First-principles data

breaking of the Ge-O bond in a cluster model of SiGe, GeH(SiH3)2-OH, by HF with H3O⁺ participation in the aqueous phase, explicit solvation by 3 extra waters, 1 molar etchant in preassociated form, associative channel / ωB97M-V/SMD//B3LYP-D4 (remark: this method missed its lab check; a structure keeps a stray imaginary mode) / ΔGRC relative to isolated reactants (T = 25 °C): 2.4 kJ/mol